We ran CCSD(T)//ωB97X-D3(BJ) on the gas-phase electron-impact dissociative ionization e + VOCl2 → VCl2⁺ + O + 2e (remark: not checked against measurements; some of this molecule's thresholds have a large triples correction) and found that its thermochemical threshold energy at 0 K is 15.16 eV.